DFT results

RhNiP (#216) was studied in PET-OMat-S (machine-learned potential), where its lowest zone-center optical phonon frequency (negative if imaginary) equals 232.0 1/cm.